## GaAlSSe2 in Cc
r2SCAN results
calculated E_gap: 2.72 eV

## SrSnHgO2Cl2 in Cm
PBEsol results
v_t (polycrystal): 1.613 km/s
Debye temperature (elastic): 195.6 K

## Ba3SrTe2Br4 in Pm
rVV10 results
directionally averaged hole effective mass (harmonic mean): 0.794 m₀
G_H: 8.75 GPa
E_VRH: 22.79 GPa
highest Γ-point phonon frequency of the simulation cell: 137.3 cm⁻¹
excess enthalpy over a mechanical mixture of R-3m Sr2TeBr2 and R-3m Ba2TeBr2: 3.031 meV atom⁻¹
Poisson's ratio from the Hill-averaged bulk and shear moduli: 0.302

## Cu3In2Ge in P6/mmm
PBEsol results
volume: 17.2 A^3/atom

## Lu6N3S2O in C2/m
HSE12s+SOC results
density of states within about 0.4 eV of the Fermi energy: 0.225 states/eV per atom

## Nb2WMo3 in Cmm2
PBEsol+DMFT results
maximum long-time d-shell magnetic moment in the paramagnetic phase: 0.088 μB
largest instantaneous d-electron local moment: 1.756 μB
effective mass enhancement: 1.084

## RhAg4 in I4/m, uniaxial strain ε = +2.4% along [001]
PBEsol results
lowest optical phonon frequency at Γ (imaginary shown as negative): 114.8 cm⁻¹

## CdCN2 in R-3m, uniaxial strain ε = -0.75% along [11-20]
BLYP results
calculated E_gap: 2.12 eV

## Pb3SnSe4 in R-3m, -1% biaxial strain parallel to (0001)
HISS results
calculated E_g (direct): 0.509 eV
ΔE vs. the undeformed cell: 1.486 meV atom⁻¹
half-trace of the in-plane stress tensor (compression negative): -0.843 GPa

## TaNbW2 in Fm-3m
SevenNet-0 (machine-learned potential) results
formation energy per atom: -0.17 eV/atom

## In3Ni2 in Immm
HSE06 results
density of states within about 0.2 eV of the Fermi energy: 0.261 states/eV per atom

## Ga3AlPAs3 in Pmm2
PET-OMAD-S (machine-learned potential) results
lowest optical phonon frequency at Γ (imaginary shown as negative): 64.14 cm⁻¹